When two H sitting in one O vacancy of amorphous Ga-Zn oxide having Ga:Zn = 5:1 (mean over sites) is calculated with HISS + transition-state theory with r2SCAN prefactors (remark: a learned potential made the glass; not checked against measurements), the log10 of the lowest-barrier hop rate per second, two H on metals → H2, charge 0, 100 °C is -8.5, the log10 of the lowest-barrier hop rate per second, two H on metals → H2, charge 0, 250 °C is -2.3 and the log10 of the lowest-barrier hop rate per second, two H on metals → H2, charge 0, 400 °C is 1.1.
We ran rev-vdW-DF2 on SiHN(C(CH3)(NCH(CH3)2))(CH(CH3)2)* → SiN(C(CH3)(NCH(CH3)2))(CH(CH3)2)* + H* on the Ni/Si-terminated NiSi(111) surface (remark: this method missed its lab check; the surface itself rearranges) and found that its activation energy from the adsorbed reactant is 0.05 eV.